Within rev-vdW-DF2//r²SCAN+rVV10, the reaction La* + 3 F* + 3 H2(g) → La vacancy + LaH3(g) + 3 HF(g) at a top La atom (originally bonded to 9 F) on LaF3(0001) (simulation cell with a 1.33 nm² cross-section parallel to the surface) (remark: r2SCAN+rVV10 missed its lab check on which materials etch) is found to have an energy change of the overall reaction per etched atom of 12.98 eV.

the gas-phase reaction Ti(N(CH3)2)4 → TiH(N(CH3)2)3 + CH3NCH2 was studied in r²SCAN+rVV10//PBE0-D3(BJ) (remark: the same calculation in ωB97M-V missed its lab check on main-group barriers; the saddle lies below the separated products), where its Eyring activation enthalpy at 298 K (single step) equals 195.3 kJ/mol.

Silicon atoms randomly occupying nickel lattice sites in Ni2Si (dinickel silicide) [Pnma] (12.0 defects per 100 lattice sites, i.e. 18% of the Ni sublattice) was studied in r²SCAN on PBEsol geometries (remark: many defects may have changed form on relaxing; a cell changed shape, which a film might not allow), where its N(EF) equals 0.39 states/(eV atom).

Within transition-state theory on optB88-vdW//r²SCAN+rVV10, the reaction O-H* + Hf(OtBu)4 → O-Hf(OtBu)3* + tBuOH (Hf(OtBu)4 = tetrakis(tert-butoxo)hafnium) at a full inhibitor layer of bis(dimethylamino)dimethylsilane (bound by SiMe2(NMe2)2 + H* → SiC4H12N* + C2H7N; 1.7 per nm²) on amorphous HfO2 with 6.7 OH/nm² (at a gas pressure of 10 Pa, in a 1.19 nm² simulation cell) (remark: not checked against measurements; a higher saddle may lie on the way; a surface atom is drawn up, over an unknown barrier; an unconfirmed saddle; crowded by its periodic images; one patch of a glass that a learned potential made; with estimated vibrations) is found to have a log10 of the net turnover frequency in s⁻¹ at 150 °C, neglecting competing reactions of -6.7, a log10 of the net turnover frequency in s⁻¹ at 250 °C, neglecting competing reactions of -5.7 and a log10 of the net turnover frequency in s⁻¹ at 350 °C, neglecting competing reactions of -5.5.

the gas-phase DEA reaction RhCl(NH2) + e⁻ → Rh(NH2) + Cl⁻ was studied in r²SCAN-D4//ωB97X-D3(BJ) (remark: not checked against measurements; a ground state's spin is unsure), where its thermodynamic energy threshold E_thr at 0 K equals 0.02 eV.

Within r²SCAN, an O atom (bonded to 3 Ga; 3.06 Å from the defect) at an O vacancy (charge +2; the missing O was bonded to 3 Ga; nearest metals Ga at 1.9 Å, Ga at 2.0 Å, Ga at 2.1 Å, Ga at 2.7 Å and Ga at 2.9 Å) in amorphous Ga2O3 (remark: such values missed their lab check; a learned potential made the glass) is found to have a ¹⁷O quadrupole coupling constant (C_Q) of 5.46 MHz and a ηQ of 0.03.

Within LAK ΔSCF on r²SCAN geometries, a Ga atom (with a share of the trapped electrons; neighbours O at 1.84, 1.85 and 2.02 Å; nearest metal Ga at 2.51 Å; 1.67 Å from the defect) at an O vacancy (charge 0; the missing O was bonded to 1 In, 2 Ga and 1 Zn; nearest metals Ga at 1.7 Å, Ga at 1.7 Å, Zn at 1.8 Å, In at 2.7 Å and Ga at 3.2 Å) in a-InGaZnO (In:Ga:Zn = 1:3:6) (remark: not checked against measurements; a learned potential made the glass) is found to have a Ga 2p chemical shift in binding energy, referenced to the average of all Ga sites in the defect-free film of 0.17 eV.

Within scalar-relativistic r²SCAN, the isolated neutral Al–Si diatomic system (most stable electronic state found, plus sign indicates excess positive charge on the Si side) is found to have a dipole moment μ at an interatomic distance of 0.125 Å of 0.59 D, a dipole moment μ at an interatomic distance of 0.15 Å of 0.73 D, a dipole moment μ at an interatomic distance of 0.2 Å of 0.77 D, a dipole moment μ at an interatomic distance of 0.25 Å of 0.78 D, a dipole moment μ at an interatomic distance of 0.3 Å of 0.69 D and a dipole moment μ at an interatomic distance of 0.35 Å of 0.35 D.

The reaction Mo(MeCp)(CO)2(NO) → O* + C8H7MoNO2* (Mo(MeCp)(CO)2(NO) = dicarbonyl(methylcyclopentadienyl)(nitrosyl)molybdenum) at a full inhibitor layer of aniline (bound by aniline → C6H6N* + ½ H2; 2.0 per nm²) on bare W(110) surface (at a gas pressure of 10 Pa, in a 1.48 nm² simulation cell) was studied in transition-state theory on rev-vdW-DF2//r²SCAN+rVV10 (remark: not checked against measurements; an upper limit; with estimated vibrations), where its log10 of the net turnover frequency in s⁻¹ at 150 °C, neglecting competing reactions equals 4.2, its log10 of the net turnover frequency in s⁻¹ at 250 °C, neglecting competing reactions equals 4.2 and its log10 of the net turnover frequency in s⁻¹ at 350 °C, neglecting competing reactions equals 4.1.

Within RPBE//r²SCAN+rVV10, the reaction N-WCl4* + NH3 → N-WCl3(NH2)* + HCl (co-reactant's ligand exchange; following N-H* + WCl5 → N-WCl4* + HCl; the grafted W is bonded to one N of the surface; one surface proton has also moved) on β-Si3N4(0001) with 6.0 NH2 and 6.0 NH per nm² (1.50 nm² cell) (remark: r2SCAN+rVV10 missed its lab check on barriers) is found to have an activation barrier relative to the adsorbed state of 0.99 eV, a relative energy of the transition state (zero = separated reactants) of 0.57 eV, a reverse barrier from an intermediate of 0.58 eV and an Ea,overall incl. desorption (largest energy increase from any state to a later one) of 1.09 eV.

polar Pca2₁ Hf0.5Zr0.5O2 containing Y on 6.25% of cation sites together with compensating O-site vacancies on 1.56% of O sites (coherently strained (111) film, -1% biaxial, disorder represented by one Hf15Zr15Y2O63 quasirandom cell, single ferroelectric domain, 1-axis long, 3-axis parallel to the fluorite-referenced polarization) was studied in LDA (remark: not checked against measurements), where its piezoelectric stress constant e33 equals -1.67 C m⁻², its piezoelectric stress constant e31 equals -0.70 C m⁻², its piezoelectric stress constant e32 equals -1.49 C m⁻², its piezoelectric stress constant e15 equals -0.06 C m⁻² and its piezoelectric stress constant e24 equals 0.76 C m⁻².

Within rev-vdW-DF2, the band of the umbrella of SiH3 bonded to Si (mixed with the umbrella of SiH3 bonded to Ge; one mode per cell) at the reacting site after the step Si2H6(g) → SiH3* + SiH3* (at neighbouring atoms of two dimers in one row (bare Si and bare Ge)) on otherwise H-terminated Si(001)-2×1 (cell covering 2.4 square nanometres) (remark: not checked against measurements; the product may have lower forms) is found to have an infrared band strength per cell for out-of-plane polarisation of 180 km/mol.

the binding of Cl⁻ to [IrCl4(H2O)2]⁻ in water to give [IrCl5(H2O)]²⁻ and H2O was studied in PBE0-D3(BJ)/SMD//B3LYP-D4 with 12 explicit outer waters (remark: the same calculation in ωB97M-V/SMD missed its lab check; the method's mean absolute error on like measurements is 2.2 log units), where its binding constant expressed as log10 K at 25 °C equals -2.1.

Within HSE06, the V_O-2H complex in a-GaZnO with Ga:Zn = 1:1 (site-averaged) (remark: a learned potential made the glass; not checked against measurements) is found to have a ΔE‡ of the lowest-barrier H hop among metals, defect charge 0 of 1.03 eV, a lowest single-step Ea (2 M–H → H2, q = 0) of 1.44 eV and a lowest single-hop activation energy Ea for hydroxyl formation by one of two metal-bound H, the other staying on a metal (charge 0) of 1.57 eV.

Within r²SCAN+rVV10, one NO molecule in amorphous fluorinated silicon oxide (SiOF) with 7 at.% fluorine (simulation cell Si36F8O68) (at rest in the deepest energy well of a single cell, centered 3 Å from the closest atom of the undisturbed matrix, with a closest contact of 3.03 Å between N and O) (remark: the glass is a bond-switching model; the search can miss sites where the gas takes an electron or reacts) is found to have a total Bader charge of the molecule of 0.00 e, a ratio of the molecule's spin magnetic moment to its gas-phase value of 0.97, a bond distance within the molecule of 1.164 Å, a largest single-atom displacement of the glass network of 0.20 Å and a glass strain energy of 0.00 eV.

the reactant complex of the gas-phase protolysis Rh(CH2CHCHCH2)Cp + HCOOH → Rh(CH2CHCHCH2)(HCOO) + CpH (2S+1 = 1) was studied in ωB97X-D3(BJ), where its separation of the hydrogen and carbon atoms between which the reaction forms a bond equals 2.65 Å and its Mayer bond order of the H–C bond formed in the reaction equals 0.03.